Tl8PbSnTe6 in #87 by r2SCAN+rVV10 -> formation energy -0.36 eV per atom
(210) XA-type Fe2CoSi surface by PBEsol -> work function 4.50 eV
Ba16PbMn7I48 in #2 by r2SCAN+U+rVV10 (remark: the magnetic order is undecided) -> largest atomic moment 4.61 μB, magnetisation 0.02 T, lead of parallel spins over the best other order -1 meV per magnetic atom
BiCuS2 in #62 by r2SCAN+rVV10 -> net magnetic moment 0.00 μB per atom